ordered Ge0.5Si0.5O2 [Pmn21, No. 31] by PBE0@PBE -> computed smallest direct gap 5.626 eV
HfZr2TiS8 [I-42m, No. 121] by DFT-HSE06 -> computed smallest direct gap 1.608 eV
rutile tin dioxide, (001) biaxial strain, ε = +2% by HSE06@PBE -> computed smallest direct gap 2.169 eV [experiment: unstrained SnO2 (P42/mnm): band gap 3.6 eV (bulk)]
WMoSe4, sheet, +1% biaxial strain in its plane by HSE06@PBE -> computed smallest direct gap 1.816 eV